Calculated properties

Calculations on ZnO (P63mc) with Sn on 6.25% of the Zn sites (2.6×10²¹ cm⁻³) (periodic array of neutral dopants, at the undoped r2SCAN lattice, no spin-orbit coupling) with TASK on r2SCAN geometries (remark: not checked against measurements) yield a mean energy of the Sn p level in the conduction band (above the valence band edge) of 5.23 eV, a bottom of the Sn p level in the conduction band (above the valence band edge) of 4.94 eV, a top of the Sn p level in the conduction band (above the valence band edge) of 5.37 eV, a filling of the Sn p level in the conduction band of 0.0 % and a share on Sn of the Sn p level in the conduction band of 38 %.